DFT results

According to r²SCAN, SrHgS2O8 in R-3 has a Hill-averaged shear modulus G<sub>H</sub> of 21.21 GPa, a modulus of elasticity (Hill average) of 57.32 GPa, an elastic stiffness constant C<sub>11</sub> of 106.9 GPa, an elastic stiffness constant C<sub>12</sub> of 57.20 GPa and an elastic stiffness constant C<sub>13</sub> of 48.73 GPa.
At the MACE-MPA-0 (machine-learned potential) level, the Fe-Co compound Fe<sub>3</sub>Co<sub>5</sub> in Pmmm shows a Hill-averaged shear modulus G<sub>H</sub> of 89.08 GPa, a modulus of elasticity (Hill average) of 233.3 GPa, a Poisson's ratio (Hill) of 0.309, a polycrystalline longitudinal elastic wave velocity v<sub>l</sub> of 6.234 km/s, an isotropic aggregate V<sub>S</sub> of 3.274 km/s and a Debye temperature Θ<sub>D</sub> from the average sound velocity of 482.3 K.
At the PET-OMat-S (machine-learned potential) level, the Mn-Pt compound MnPt<sub>3</sub> in P6<sub>3</sub>/mmc (same cell size and shape as MnFe<sub>3</sub>) shows a Hill-averaged shear modulus G<sub>H</sub> of 304.4 GPa, a modulus of elasticity (Hill average) of 838.1 GPa, an elastic stiffness constant C<sub>11</sub> of 1567 GPa, an elastic stiffness constant C<sub>12</sub> of 989.3 GPa, an elastic stiffness constant C<sub>13</sub> of 833.8 GPa and an elastic stiffness constant C<sub>33</sub> of 1752 GPa.
According to vdW-DF2, 3R-tungsten disulphide in R3m has a Hill-averaged shear modulus G<sub>H</sub> of 28.59 GPa, a modulus of elasticity (Hill average) of 71.93 GPa, an energy relative to the 2H phase of -1.50 meV/atom and a Poisson's ratio (Hill) of 0.258. Experiment gives WS2 (P63/mmc) a Young's modulus of 302.4 GPa (monolayer).
At the EAM (force field) level, the Pt-Ag compound Pt<sub>2</sub>Ag<sub>3</sub> in R-3m shows a Hill-averaged shear modulus G<sub>H</sub> of 49.21 GPa, a modulus of elasticity (Hill average) of 133.8 GPa, an elastic stiffness constant C<sub>11</sub> of 284.8 GPa, an elastic stiffness constant C<sub>12</sub> of 152.2 GPa, an elastic stiffness constant C<sub>13</sub> of 107.0 GPa and an elastic stiffness constant C<sub>33</sub> of 183.4 GPa.
According to SevenNet-0 (machine-learned potential), the Co-Au compound CoAu<sub>7</sub> in I4/mmm (remark: doubtful) has a Hill-averaged shear modulus G<sub>H</sub> of 9.18 GPa, a modulus of elasticity (Hill average) of 26.88 GPa, a Poisson's ratio (Hill) of 0.465, a polycrystalline longitudinal elastic wave velocity v<sub>l</sub> of 2.853 km/s, an isotropic aggregate V<sub>S</sub> of 0.732 km/s and a Debye temperature Θ<sub>D</sub> from the average sound velocity of 95.98 K.
At the SevenNet-0 (machine-learned potential) level, the lead tin magnesium selenide PbSnMgSe<sub>3</sub> in Imm2 shows a Hill-averaged shear modulus G<sub>H</sub> of 23.90 GPa, a modulus of elasticity (Hill average) of 62.49 GPa, a Poisson's ratio (Hill) of 0.307, a polycrystalline longitudinal elastic wave velocity v<sub>l</sub> of 3.727 km/s, an isotropic aggregate V<sub>S</sub> of 1.966 km/s and a Debye temperature Θ<sub>D</sub> from the average sound velocity of 220.1 K.
According to PET-OMAD-S (machine-learned potential), the Sc-Zr-Ir-Rh compound Sc<sub>3</sub>ZrIr<sub>2</sub>Rh<sub>2</sub> in P4mm has a Hill-averaged shear modulus G<sub>H</sub> of 39.44 GPa, a modulus of elasticity (Hill average) of 109.0 GPa, an elastic stiffness constant C<sub>11</sub> of 172.9 GPa, an elastic stiffness constant C<sub>12</sub> of 145.1 GPa, an elastic stiffness constant C<sub>13</sub> of 141.7 GPa and an elastic stiffness constant C<sub>33</sub> of 186.7 GPa.
According to r²SCAN, the Hf-Re-Pt compound Hf<sub>2</sub>RePt in P4/mmm (remark: doubtful: differences from other cells or methods may come from unequal k-meshes, smearings or other settings) has a Hill-averaged shear modulus G<sub>H</sub> of 85.23 GPa, a modulus of elasticity (Hill average) of 224.8 GPa, an elastic stiffness constant C<sub>11</sub> of 338.5 GPa, an elastic stiffness constant C<sub>12</sub> of 151.5 GPa, an elastic stiffness constant C<sub>13</sub> of 139.8 GPa and an elastic stiffness constant C<sub>33</sub> of 322.9 GPa.
According to PBEsol, the lithium actinium iron hydride LiAcFeH<sub>6</sub> in P3m1 has a Hill-averaged shear modulus G<sub>H</sub> of 26.64 GPa, a modulus of elasticity (Hill average) of 70.49 GPa, an elastic stiffness constant C<sub>11</sub> of 117.7 GPa, an elastic stiffness constant C<sub>12</sub> of 44.32 GPa and an elastic stiffness constant C<sub>13</sub> of 41.22 GPa.
According to PET-OMat-S (machine-learned potential), Ti2NbMn3 in P4/mmm has a Hill-averaged shear modulus G<sub>H</sub> of 64.46 GPa, a modulus of elasticity (Hill average) of 171.8 GPa, an elastic stiffness constant C<sub>11</sub> of 309.4 GPa, an elastic stiffness constant C<sub>12</sub> of 104.0 GPa, an elastic stiffness constant C<sub>13</sub> of 102.5 GPa and an elastic stiffness constant C<sub>33</sub> of 304.1 GPa.
According to PBEsol, AsBGa<sub>2</sub>P<sub>2</sub> in I-4m2 has a Hill-averaged shear modulus G<sub>H</sub> of 60.88 GPa, a modulus of elasticity (Hill average) of 151.2 GPa, an elastic stiffness constant C<sub>11</sub> of 185.0 GPa, an elastic stiffness constant C<sub>12</sub> of 37.02 GPa and an elastic stiffness constant C<sub>13</sub> of 65.32 GPa.
At the PET-MAD-S 1.6+D3(BJ) (machine-learned potential) level, BrPPo in P3m1 shows a Hill-averaged shear modulus G<sub>H</sub> of 15.30 GPa, a modulus of elasticity (Hill average) of 37.58 GPa, an elastic stiffness constant C<sub>11</sub> of 65.02 GPa, an elastic stiffness constant C<sub>12</sub> of 18.66 GPa, an elastic stiffness constant C<sub>13</sub> of 12.27 GPa and an elastic stiffness constant C<sub>33</sub> of 21.95 GPa.
At the SevenNet-l3i5 (machine-learned potential) level, the Mn-Ni-Sn compound MnNi<sub>6</sub>Sn in P4/mmm shows a Hill-averaged shear modulus G<sub>H</sub> of 63.65 GPa, a modulus of elasticity (Hill average) of 169.8 GPa, an elastic stiffness constant C<sub>11</sub> of 226.4 GPa, an elastic stiffness constant C<sub>12</sub> of 135.3 GPa, an elastic stiffness constant C<sub>13</sub> of 146.6 GPa and an elastic stiffness constant C<sub>33</sub> of 225.2 GPa.
At the MACE-MPA-0 (machine-learned potential) level, Al<sub>3</sub>In<sub>3</sub>P<sub>5</sub>Sb in P3m1 shows a Hill-averaged shear modulus G<sub>H</sub> of 28.92 GPa, a modulus of elasticity (Hill average) of 76.68 GPa, an elastic stiffness constant C<sub>11</sub> of 117.1 GPa, an elastic stiffness constant C<sub>12</sub> of 51.92 GPa, an elastic stiffness constant C<sub>13</sub> of 47.86 GPa and an elastic stiffness constant C<sub>33</sub> of 130.2 GPa.
According to SevenNet-l3i5 (machine-learned potential), the nickel vanadium germanide NiV<sub>2</sub>Ge<sub>2</sub> in C2/m has a Hill-averaged shear modulus G<sub>H</sub> of 36.77 GPa, a modulus of elasticity (Hill average) of 101.8 GPa, a Poisson's ratio (Hill) of 0.385, a polycrystalline longitudinal elastic wave velocity v<sub>l</sub> of 5.155 km/s, an isotropic aggregate V<sub>S</sub> of 2.229 km/s and a Debye temperature Θ<sub>D</sub> from the average sound velocity of 313.1 K.
At the PBEsol level, AsCa<sub>2</sub>H in P4/nmm (same cell size and shape as Ca<sub>2</sub>SbH) shows a Hill-averaged shear modulus G<sub>H</sub> of 22.13 GPa, a modulus of elasticity (Hill average) of 52.72 GPa, an elastic stiffness constant C<sub>11</sub> of 49.27 GPa, an elastic stiffness constant C<sub>12</sub> of 26.53 GPa and an elastic stiffness constant C<sub>13</sub> of 8.45 GPa.
At the MACE-MPA-0 (machine-learned potential) level, the Ti-Cr compound Ti<sub>5</sub>Cr in Cmmm shows a Hill-averaged shear modulus G<sub>H</sub> of 42.78 GPa, a modulus of elasticity (Hill average) of 115.3 GPa, a Poisson's ratio (Hill) of 0.347, a polycrystalline longitudinal elastic wave velocity v<sub>l</sub> of 6.022 km/s, an isotropic aggregate V<sub>S</sub> of 2.912 km/s and a Debye temperature Θ<sub>D</sub> from the average sound velocity of 386.9 K.
At the PET-OMat-S (machine-learned potential) level, the Ti-Rh-Co-Ga compound TiRhCoGa in F-43m shows a Hill-averaged shear modulus G<sub>H</sub> of 57.91 GPa, a modulus of elasticity (Hill average) of 157.2 GPa, a Γ-point frequency of the computational cell's topmost phonon branch of 267.9 1/cm, a Poisson's ratio (Hill) of 0.357, a polycrystalline longitudinal elastic wave velocity v<sub>l</sub> of 5.511 km/s and an isotropic aggregate V<sub>S</sub> of 2.600 km/s.
At the MACE-MPA-0 (machine-learned potential) level, Pt2Co3Rh in Pmm2 shows a Hill-averaged shear modulus G<sub>H</sub> of 97.00 GPa, a modulus of elasticity (Hill average) of 255.7 GPa, a Poisson's ratio (Hill) of 0.318, a polycrystalline longitudinal elastic wave velocity v<sub>l</sub> of 5.121 km/s, an isotropic aggregate V<sub>S</sub> of 2.645 km/s and a Debye temperature Θ<sub>D</sub> from the average sound velocity of 371.4 K.
At the MACE-MPA-0 (machine-learned potential) level, the Mo-Co-Pt compound MoCoPt<sub>2</sub> in P4/mmm shows a Hill-averaged shear modulus G<sub>H</sub> of 126.3 GPa, a modulus of elasticity (Hill average) of 325.7 GPa, an elastic stiffness constant C<sub>11</sub> of 373.5 GPa, an elastic stiffness constant C<sub>12</sub> of 196.2 GPa, an elastic stiffness constant C<sub>13</sub> of 188.2 GPa and an elastic stiffness constant C<sub>33</sub> of 430.0 GPa.
At the MACE-MPA-0 (machine-learned potential) level, the Ca-Mg-Zn-Cu compound CaMg<sub>5</sub>ZnCu in C2/m shows a Hill-averaged shear modulus G<sub>H</sub> of 14.98 GPa, a modulus of elasticity (Hill average) of 39.38 GPa, a Γ-point frequency of the computational cell's topmost phonon branch of 260.4 1/cm, an energy relative to the Imm2 ordering of 1.391 meV/atom, a Poisson's ratio (Hill) of 0.314 and a polycrystalline longitudinal elastic wave velocity v<sub>l</sub> of 4.558 km/s.
At the PET-OMat-S (machine-learned potential) level, KMnAs in P4/nmm (at 4.5 GPa) (remark: doubtful: it relaxed to a cell whose proportions differ from the given one's by over 8%) shows a Hill-averaged shear modulus G<sub>H</sub> of 21.78 GPa, a modulus of elasticity (Hill average) of 56.97 GPa, an elastic stiffness constant C<sub>11</sub> of 93.08 GPa, an elastic stiffness constant C<sub>12</sub> of 31.56 GPa, an elastic stiffness constant C<sub>13</sub> of 36.58 GPa and an elastic stiffness constant C<sub>33</sub> of 58.76 GPa.
According to EAM (force field), the Fe-Pd-Ni compound Fe<sub>2</sub>PdNi<sub>5</sub> in Pmmm has a Hill-averaged shear modulus G<sub>H</sub> of 58.14 GPa, a modulus of elasticity (Hill average) of 154.6 GPa, a Poisson's ratio (Hill) of 0.330, a polycrystalline longitudinal elastic wave velocity v<sub>l</sub> of 5.010 km/s, an isotropic aggregate V<sub>S</sub> of 2.527 km/s and a Debye temperature Θ<sub>D</sub> from the average sound velocity of 371.9 K.